DFT results

Pm-3m RbHgF3(110)/F-43m SiC(110) junction / r2SCAN+rVV10 / work of separation 3.51 J m-2 / shortest distance across the interface 1.66 Å / interface dipole potential step ΔV -0.27 eV
Immm Nb3B4(001) on P4/mbm Mo3B2(100) / r2SCAN+rVV10 / work of separation 5.82 J m-2 / shortest distance across the interface 2.48 Å / contact potential 0.73 eV
P-3m1 ZrSe2(0001)/R-3c AlF3(10-11) junction / r2SCAN+rVV10 / work of separation 0.14 J m-2 / shortest distance across the interface 3.11 Å / interface dipole potential step ΔV -0.23 eV
I-43d Bi4Ge3O12(100) on P-31m Li2ZrF6(10-10) / r2SCAN+rVV10 / work of separation 0.43 J m-2 / shortest distance across the interface 1.85 Å / interface dipole potential step ΔV 0.00 eV